atomic Cl on NiSi2(111), Si termination, precovered by 8.7 Cl per nm², simulation cell of 1.15 nm² in the surface plane by rev-vdW-DF2 (remark: the surface itself rearranges; the layer rearranges into a higher form than its reference, and a lower one may exist) => d(Cl_ads–Si_surf), shortest 2.07 angstrom